- KIrSe2 in P-3m1, #164: r²SCAN+D3(BJ)-ATM (remark: without LO-TO splitting) highest optical phonon frequency at Γ 220 1/cm
- Nb2AgC in R-3m, #166: r²SCAN (remark: without LO-TO splitting) highest optical phonon frequency at Γ 642 1/cm